DFT results

At the GGA-PBEsol level, monoclinic AlVO4 (C2/m, No. 12) shows a Voigt–Reuss–Hill shear modulus of 83.16 GPa, a Hill-averaged Young's modulus of 214.7 GPa, an isotropic Poisson ratio (VRH) of 0.291, a longitudinal wave speed cL in a polycrystal of 8.726 km s⁻¹ and a speed of sound (shear waves, polycrystal) of 4.741 km s⁻¹.